First-principles data

- Ir2MnHf3 (P4/mmm), neutral B at an interstitial site, 24-site supercell: TM D(E) averaged from about 0.4 eV below to about 0.4 eV above EF 0.506 states/eV per atom
- CoPtNi6 (P-6m2): r²SCAN D(E) averaged from about 0.4 eV below to about 0.4 eV above EF 1.296 states/eV per atom, spin polarisation in the vicinity of the Fermi level -75.97 %, largest atomic spin magnetic moment 2.096 Bohr magnetons
- Sn3TaS2Se6 (P2/m): r2SCAN+D3(BJ)+SOC D(E) averaged from about 0.4 eV below to about 0.4 eV above EF 0.189 states/eV per atom
- WTa4Te10 (Cm): rev-vdW-DF2 D(E) averaged from about 0.4 eV below to about 0.4 eV above EF 0.601 states/eV per atom
- Ir2Yb (Fd-3m), neutral missing Ir atom, 24-site supercell: HSE D(E) averaged from about 0.4 eV below to about 0.4 eV above EF 0.478 states/eV per atom
- SnTi3 (Pm-3n), Sb at the Sn position, substituted fraction x = 1/8: r2SCAN+SOC D(E) averaged from about 0.4 eV below to about 0.4 eV above EF 1.422 states/eV per atom
- SnGaAg2Sr (Imm2): HISS D(E) averaged from about 0.4 eV below to about 0.4 eV above EF 0.352 states/eV per atom
- 1T-PtSe2 (P-3m1), Mg substituting for Pt, 16.7% Mg: DFT-LDA D(E) averaged from about 0.4 eV below to about 0.4 eV above EF 0.284 states/eV per atom